DFT results

an O dangling bond (backed by one Si) near the interface of SiO2 on Si(111) (model 2), 0.7 Å into the amorphous SiO2 from interface 2, total charge 0, reaction: O-H → bare O + H in a nearby bond | HSE06 + transition-state theory with a kT/h prefactor (remark: one path at one site in one model; not checked against measurements) | log10 of the ZPE-corrected forward rate constant in s⁻¹ at 125 °C: -22.0 | log10 of the ZPE-corrected forward rate constant in s⁻¹ at 400 °C: -7.5 | decadic logarithm of the ZPVE-corrected rate constant of the reverse reaction in s⁻¹ at 125 °C: 4.2 | decadic logarithm of the ZPVE-corrected rate constant of the reverse reaction in s⁻¹ at 400 °C: 8.0
CoCp(CO)2 adsorbed on Si-terminated CoSi2(111) precovered with 8.1 H per nm², supercell area of 1.49 nm² | rev-vdW-DF2 (remark: the layer has a lower arrangement that the search missed) | shortest Co–Si bond length between adsorbate and surface: 2.36 angstrom | shortest cobalt-cobalt bond from adsorbate to surface: 2.67 angstrom | shortest C–Si bond length between adsorbate and surface: 1.95 angstrom | maximum C–C bond distance in the adsorbate: 1.50 angstrom | longest Co-C bond length in the adsorbate: 2.20 angstrom | longest C-O bond length in the adsorbate: 1.17 angstrom
Ir (space group Fm-3m), solute Ru on the (111) surface, unreconstructed, with the B step (close-packed, with a triangular microfacet), on the vicinal (332) surface with terraces 12.5 Å wide, one Ru per 8.1 Å of step, relative to Ru in place of a top-layer Ir atom in the terrace's middle | r2SCAN+rVV10 on rescaled PBEsol geometries (remark: not checked against measurements; relaxed with another moment than this method's; a lower electronic state may be missing) | site energy E_site of an impurity substituting for a host Ir atom in the step-edge row: -0.08 eV | E_site (solute replacing top-layer Ir at the step foot): -0.11 eV | site energy as a step-attached adatom (extra Ir atom referenced to the bulk): 0.54 eV | site energy of the solute adsorbed on the terrace, with a bulk reservoir for the extra iridium atom: 1.58 eV
Si(100)-(2×1), with one Cl on each dimer atom, etch step Cl2(g) → Cl (on a further Si) + Cl (on a further Si and its neighbour Si), with the surface's Si-Si parted (the first reaction of Cl2 near the C-Si dimer bond of (*Si)2(*SiCl)CCl; C in place of the reacting Si atom), 1.18 nm² cell | r2SCAN+rVV10 | TS bond distance of the Cl–Cl bond cleaved in the reaction: 2.24 angstrom
Ru (space group P63/mmc), adsorbed atomic Si on the (0001) surface, unreconstructed, with the B step (close-packed, with a triangular microfacet), on the vicinal (01-19) surface with terraces 10.5 Å wide on average, between A and B steps in turn, one Si per 8.1 Å of step, with Si at the step, bonded to 1 Ru of the step's foot, 2 Ru of the terrace and 2 Ru of the step's edge | r2SCAN+rVV10 on rescaled PBEsol geometries (remark: not checked against measurements) | energy relative to the most stable terrace site: -0.74 eV
(111)-oriented bixbyite Y2O3 with a clean surface, reaction YCl3(NH3)* + NH3(g) → YCl3(NH3)2* at a top Y atom (originally bonded to 5 O), 1.94 nm² supercell | RPBE//r2SCAN+rVV10 (remark: not checked against measurements; a state may be metastable) | energy change on ligand uptake: 0.04 eV
normal La-O bond near the interface of a-La2O3 on a-SiO2, 0.1 Å into the amorphous SiO2 from interface 1, total charge 0, reaction: La-O + H2O → La-OH + H-O | r2SCAN+rVV10 (remark: one path at one site in one model; the bonds that change differ from those named; an end point may not be fully relaxed; not checked against measurements) | energy of the initial state with respect to the neutral site plus free H2O: -0.94 eV | E_TS relative to neutral site + H2O(g): 1.76 eV | ΔE_FS vs. neutral site + H2O(g): 1.60 eV
β-Ga2O3 (space group No. 12), calcium–fluorine complex (Ca_Ga–F_O), charge +1, spin 1/2, on the O site with 3 Ga at a mean 1.91 Å and the Ga site with 6 O at a mean 2.00 Å, about C1 symmetry, nucleus: Ca with 5 O at 2.13 to 2.31 Å and 1 F at 2.24 Å, part of the defect, 2.31 Å from the atom with the most spin | DD-PBE0 on HSE06 geometries | ⁴³Ca quadrupolar coupling constant C_Q: 4.50 MHz | atomic spin population (Voronoi partitioning): -0.001 electrons